At the r2SCAN+rVV10 level, monoclinic Tl3GaTh2Te6 [C2/m] shows a convex hull distance ΔE_hull of 73 meV atom⁻¹, an energy of cohesion of 3.99 eV atom⁻¹, a ρ of 7.39 g/cm3 and a formation energy with SOC of -0.799 eV atom⁻¹.